First-principles data

ordered Mo₀.₅W₀.₅Ge₂ (space group Cmmm), pressurized to 3 GPa / DFT (PBEsol) / volume 14.6 Å3/atom
ZrNbV₄ (space group F-43m), [111] axis strained uniaxially by -0.5% / DFT (r2SCAN) / lowest zone-center optical phonon frequency (negative if imaginary) 154.1 cm⁻¹
ordered Ga₀.₅Al₁.₅NP (space group P3m1), +1.5% (0001) biaxial strain / DFT (r2SCAN) / a-axis lattice constant 3.555 Å / unit-cell edge length c 11.44 Å / density ρ 3.191 g cm⁻³ / average nearest-neighbour interatomic distance 2.069 Å / shortest Ga–neighbor distance in the first coordination shell 1.929 Å / longest Ga bond length in the first coordination shell 2.115 Å
Br₃F (space group Cmc2₁) / HSE06+D3 / calculated direct gap Eg,dir 3.132 eV
ordered Ge₀.₅Si₀.₅S₂ (space group I-4) / DFT (r2SCAN) (remark: doubtful: two programs disagree under PBEsol) / linear CTE α_avg (300 K) 10.59 ppm/K
ordered CdS₀.₂Te₀.₈ (space group Imm2) / DFT (PBEsol) / volume 32.0 Å3/atom
Si₄C₃Ge (space group Pmm2), +2% (001) biaxial strain / rev-vdW-DF2 (remark: doubtful) / E_strain 9.012 meV per atom
Al₃Ge (space group Pm-3m) / DFT (r2SCAN) / a-axis lattice constant 4.043 Å / density ρ 3.859 g cm⁻³ / average nearest-neighbour interatomic distance 2.859 Å
ZnHfF₆ (space group Fm-3m) / PET-MAD-S 1.6 (machine-learned potential) (remark: without LO-TO splitting) / ω_max(Γ) 659 cm⁻¹
AlB2-type HfB₂, +2.25% (10-10) biaxial strain / PET-MAD-S 1.6 (machine-learned potential) / E_strain 14.34 meV per atom / average in-plane normal stress (+ tensile, − compressive) 9.904 GPa
ordered IrIn₀.₂Al₀.₈ (space group P4/mmm) / DFT (r2SCAN) / phonon resistivity ρph perpendicular to c at room temperature 6.295 μΩ-cm / phonon-limited resistivity along the c axis at room temperature 9.160 μΩ-cm / λe-ph 0.162 / 300 K electron mean free path 36.88 nm
CaTiIr₂ (space group P4/mmm) / DFT (PBEsol) / volume 16.7 Å3/atom